Simulation summary

DFT-PBEsol run on Co3NiSi8 (Cmmm), neutral Co self-interstitial, supercell of 24 atoms finished: DOS near EF (about ±0.4 eV) = 0.281 states/eV per atom